[HSE06] ordered Hf0.5Zr0.5O2 [Pc, monoclinic], N on the O site, at an O site coordinated by 2 Hf and 1 Zr (mean distance 2.11 Å), magnetic moment 1 μB in charge state +2 and 0 μB in charge state +1, metastable configuration in charge state +1 (remark: the host also self-traps holes; such energies were too low in their lab check): vertical emission energy for radiative hole capture at charge state +1 = 0.91 eV, vertical optical ionization energy, hole to the valence band, initial charge state +2 = 3.39 eV
[HSE06] HfO2 [Pca21], interstitial O, net spin 1 μB at charge -1 and 0 μB at charge -2 (remark: one charge is never the lowest (negative U); such energies were too low in their lab check): vertical emission energy for radiative capture of an electron by the defect in charge state -1 = 2.39 eV, vertical photoionization energy for electron emission from charge state -2 = 5.70 eV, vertical emission energy for radiative hole capture at charge state -2 = 0.39 eV, vertical optical ionization energy, hole to the valence band, initial charge state -1 = 3.70 eV